MnSiTe3 in R-3
functional: r²SCAN+rVV10
site moments (Mn): 4.16 μB
site moments (Te): -0.06 μB

CaCrFeP2 in I-4m2
functional: r²SCAN
resistivity times mean free path along worst axis: 238 ×10⁻¹⁶ Ω m²

TaPt4Zn3 in P4/mmm
functional: r²SCAN
shear modulus: 83.0 GPa
Young's modulus: 220 GPa
Poisson ratio: 0.32
density: 16.4 g/cm³
hydrostatic bulk modulus: 207 GPa
universal anisotropy index: 0.49

V2FeRu in P4/mmm
functional: r²SCAN
magnetisation: 0.27 T
spin polarisation at Fermi level: 12 %

ThCr2Si2-type TlCo2Se2
functional: r²SCAN
band centre from the valence band top (filled shells, Se 4p): -4.09 eV

NiPdO in P4/mmm
functional: HSE06
calculated band gap: 0.0 eV

Y3Ni6Ge2 in Im-3m
functional: r²SCAN
permittivity at 633 nm (ε1): -9.7
permittivity at 633 nm (ε2): 26

Sc2NiAu3 in P4mm
functional: r²SCAN
reflectance (450 nm): 48 %
reflectance (550 nm): 48 %
reflectance (633 nm): 42 %
reflectance (650 nm): 41 %

NdBi2O4Cl in P4/mmm
functional: r²SCAN
remark: 4f levels left out
gap slope with pressure: -22.5 meV/GPa
calculated gap slope with log volume: 1.49 eV
calculated least direct gap slope with log volume: 2.55 eV
hydrostatic bulk modulus: 66.4 GPa

Pd3PtAs8 in R-3
functional: r²SCAN
elastic constant (C15): 0.3 GPa

PbH4Se in Cmcm
functional: r²SCAN+rVV10
band centre from the valence band top (filled shells, Se 4p): -1.53 eV

ScNi5Al2 in I4/mmm
functional: r²SCAN
interband ε2 (3 eV): 14
interband ε2 (5 eV): 13

CaCuZn in Pnma
functional: r²SCAN
remark: metallic, and in good metals electrons carry most of the heat
bulk over shear modulus: 2.83
longitudinal sound speed: 4.16 km/s
transverse sound speed: 2.04 km/s
mean sound speed: 2.29 km/s
Debye temperature: 254 K
minimum lattice thermal conductivity: 0.64 W/(m K)

BaAg4 in Fmmm
functional: r²SCAN
reflectance (450 nm): 66 %
reflectance (550 nm): 66 %
reflectance (633 nm): 58 %
reflectance (650 nm): 60 %

Ba6ZrO8 in Fm-3m
functional: r²SCAN
bulk modulus: 80 GPa

NaBaVF6 in P312
functional: r²SCAN+U
energy above hull: 26 meV/atom
density: 3.66 g/cm³

Mn3Fe(PO4)4 in Pm
functional: r²SCAN+U
gap slope with pressure: -2.5 meV/GPa
calculated gap slope with log volume: 0.13 eV
calculated least direct gap slope with log volume: 0.13 eV
log moment slope with log volume: 0.14
hydrostatic bulk modulus: 54.6 GPa

Ca2RhPdZn in Imm2
functional: r²SCAN
interband ε2 (3 eV): 10
interband ε2 (5 eV): 4.0

Sr3ZrTi2O9 in C2/m
functional: r²SCAN
energy above hull: 17 meV/atom
cohesive energy: 6.55 eV/atom
density: 5.22 g/cm³

SrBi2HfO6 in R3
functional: r²SCAN
mean Bader charge (Sr): 1.61 e
mean Bader charge (Bi): 1.89 e
mean Bader charge (Hf): 2.66 e
mean Bader charge (O): -1.34 e

Cu2CoTe3 in C2/m
functional: r²SCAN
absorption of a small sphere in water (400 to 700 nm): 22 μm²/μm³
absorption of a small sphere in water (700 to 1350 nm): 7.0 μm²/μm³

Ba2AgUO6 in C2/m
functional: r²SCAN
electrons per atom (filled shells, Ag 4d): 9.4
band centre from the valence band top (filled shells, Ag 4d): -3.33 eV
electrons per atom (filled shells, Ba 5p): 5.9
band centre from the valence band top (filled shells, Ba 5p): -11.61 eV
electrons per atom (filled shells, U 6d): 1.8
band centre from the valence band top (filled shells, U 6d): -3.90 eV

Zr8O3N in C2/m
functional: r²SCAN
electrons per atom (filled shells, Zr 4d): 2.8
band centre from the Fermi level (filled shells, Zr 4d): -1.90 eV
electrons per atom (filled shells, O 2p): 4.9
band centre from the Fermi level (filled shells, O 2p): -6.97 eV
electrons per atom (filled shells, N 2p): 4.1
band centre from the Fermi level (filled shells, N 2p): -5.14 eV

La6Sb3AsP2 in C2/m
functional: r²SCAN+rVV10
plasma frequency: 1.02 eV
rms Fermi velocity: 4.11 ×10⁵ m/s
resistivity times mean free path: 202 ×10⁻¹⁶ Ω m²
lowest plasma frequency: 0.95 eV
highest plasma frequency: 1.07 eV
resistivity times mean free path along best axis: 186 ×10⁻¹⁶ Ω m²